Calculated properties

Ga2Al3P3As2 in Imm2 by GGA-PBEsol → harmonic mean of the directional hole effective masses 0.245 m₀, G_VRH 45.32 GPa, Young's modulus (Voigt–Reuss–Hill average) 114.3 GPa, Hill-averaged Poisson ratio 0.261, theoretical Vickers hardness (H_v, empirical model) 6.844 GPa
LaSc3InN5 in Imm2 by GGA-PBEsol (remark: doubtful: the gap is so narrow that the bands may be crossed or inverted) → computed band-gap energy 0.08 eV
Hg2PdCu3 in P-3m1 by HSEsol+SOC → near-Fermi-level density of states (DOS, window half-width ≈ 0.2 eV) 0.237 states/eV per atom
SrMn2Cl6 in P-31m by r²SCAN → mass per unit volume 2.933 g/cm³, mean NN distance 2.576 angstrom, lattice constant a 6.528 angstrom, c-axis lattice parameter 6.293 angstrom, average nearest-neighbor distance at the 2-coordinate Cl site 2.533 angstrom
Ag2NiSnS4 in Fmm2 by GGA-PBEsol → ΔH_f -0.23 eV/atom
ZrInGa2 in I-4m2 by WC → volume per atom 18.5 Å^3/atom
LaCoGe in P4/nmm by r2SCAN+rVV10 → magnetic moment per atom 0.45 μ_B/atom
Ba4S3O in C2/m by r²SCAN → min. optical phonon freq. at Γ (imag. as negative) -50.76 cm⁻¹, mean clamped-ion dielectric constant 4.535, directionally averaged long-wavelength refractive index 2.130